First-principles data

According to LDA, TiTaWCu (#216) has a formation energy of 0.0 eV per atom.
At the PET-OMat-S (machine-learned potential) level, RuPdAs (#216) shows a formation energy of -0.2 eV per atom.